Task: estimate the MGGAC result for SrMnCl4 (P2/m, no. 10) (remark: doubtful).
Answer: hole conductivity effective mass (directional harmonic mean) 2.074 m_0